The Au(Co) defect in Ti2IrCo (space group R-3m) (1 in 8) was studied in r²SCAN, where its DOS within ~0.4 eV of E_F equals 0.634 states/eV per atom, its spin polarization around the Fermi energy equals 2.62 %, its total spin moment per cell equals 0.752 μB and its max. atomic spin moment m_s equals 1.684 μB. Ta3Pt (space group Pm-3n) was studied in WC (remark: doubtful: the average over energy may be far from the value at the Fermi level itself, and can even change the other way), where its DOS within ~0.4 eV of E_F equals 0.996 states/eV per atom.